RPBE predicts that oxygen vacancy near the Al2O3/Al0.25Ga0.75N(0001) interface (1.1 Å into the amorphous Al2O3 from interface 1, the Ga face, (0001), of Al0.25Ga0.75N against Al2O3, total charge 0, reaction: the O vacancy + H2 → 2 H on its cations) (remark: one path at one site in one model; the start was held apart, and is no minimum; not checked against measurements) has an initial-state energy relative to the isolated neutral site and gas-phase H2 of 1.53 eV.

r2SCAN+rVV10 gives a regular Hf-O bond near the interface of monoclinic HfO2(001) on amorphous SiO2 (0.1 Å into the monoclinic HfO2 from interface 2, total charge 0, reaction: among the atoms of Hf-O + H2, a step that breaks Si-O and H-H and forms Si-H, Si-O and O-H) (remark: one path at one site in one model; not checked against measurements) an initial-state energy relative to the isolated neutral site and gas-phase H2 of -0.09 eV and a FS energy referenced to the separated reactants, neutral site and gas-phase H2 of 1.31 eV.

DFT-HSE06 gives an O vacancy near the HfO2/Ga-terminated GaAs(001) interface (0.1 Å into the GaAs from interface 1, the upper cation-terminated (001) face of GaAs against HfO2, total charge 0, reaction: the O vacancy + H2 → 2 H on its cations) (remark: one path at one site in one model; not checked against measurements) an initial-state energy relative to the isolated neutral site and gas-phase H2 of 0.44 eV and a transition-state energy relative to the isolated neutral site and gas-phase H2 of 1.95 eV.

r2SCAN+rVV10 predicts that V_O near the SiO2/4H-SiC interface, polar (0001) and (000-1) faces (5.6 Å into the amorphous SiO2 from interface 2, the C face, (000-1), of 4H-SiC against SiO2, total charge 0, reaction: Si-Si + H2 → Si-H + H-Si) (remark: one path at one site in one model; not checked against measurements) has an initial-state energy relative to the isolated neutral site and gas-phase H2 of -0.07 eV, a transition-state energy relative to the isolated neutral site and gas-phase H2 of 2.38 eV and a FS energy referenced to the separated reactants, neutral site and gas-phase H2 of -0.50 eV.

DFT-r2SCAN predicts that V_O close to an interface of Si(001)/SiO2/La-doped HfO2 (0.3 Å into the amorphous SiO2 from interface 3, the second interface of SiO2 with HfO2, total charge 0, reaction: the O vacancy + H2 → 2 H on its cations) (remark: one path at one site in one model; not checked against measurements) has an initial-state energy relative to the isolated neutral site and gas-phase H2 of 0.03 eV, a transition-state energy relative to the isolated neutral site and gas-phase H2 of 0.16 eV and a FS energy referenced to the separated reactants, neutral site and gas-phase H2 of -1.10 eV.

r2SCAN+rVV10 predicts that oxygen vacancy (V_O) close to the interface between amorphous Al2O3 and amorphous SiO2 (2.6 Å into the amorphous Al2O3 from interface 1, total charge 0, reaction: the O vacancy + H2 → 2 H on its cations) (remark: one path at one site in one model; not checked against measurements) has an initial-state energy relative to the isolated neutral site and gas-phase H2 of 0.92 eV, a transition-state energy relative to the isolated neutral site and gas-phase H2 of 1.12 eV and a FS energy referenced to the separated reactants, neutral site and gas-phase H2 of -1.22 eV.

r2SCAN+rVV10 gives a regular Si-N bond near the interface of Si4O5N2 on Si(001) (0.9 Å into the Si from interface 1, total charge 0, reaction: Si-N + H2 → Si-H + H-N) (remark: one path at one site in one model; not checked against measurements) an initial-state energy relative to the isolated neutral site and gas-phase H2 of 1.50 eV, a transition-state energy relative to the isolated neutral site and gas-phase H2 of 2.95 eV and a FS energy referenced to the separated reactants, neutral site and gas-phase H2 of 0.79 eV.

DFT-HSE06 predicts that a regular Al-O bond near the interface of Al2O3-covered GaN(0001) (1.1 Å into the amorphous Al2O3 from interface 2, the N face, (000-1), of GaN against Al2O3, total charge 0, reaction: Al-O + H2 → Al-H + H-O) (remark: one path at one site in one model; not checked against measurements) has an initial-state energy relative to the isolated neutral site and gas-phase H2 of 0.82 eV, a transition-state energy relative to the isolated neutral site and gas-phase H2 of 2.45 eV and a FS energy referenced to the separated reactants, neutral site and gas-phase H2 of 2.09 eV.

DFT-r2SCAN predicts that a regular Al-O bond near the interface of Al2SiO5-covered GaN(0001) (1.1 Å into the amorphous Al2SiO5 from interface 2, the N face, (000-1), of GaN against Al2SiO5, total charge 0, reaction: Al-O + H2 → Al-H + H-O) (remark: one path at one site in one model; the bonds that change differ from those named; not checked against measurements) has an initial-state energy relative to the isolated neutral site and gas-phase H2 of 1.50 eV and a transition-state energy relative to the isolated neutral site and gas-phase H2 of 2.80 eV.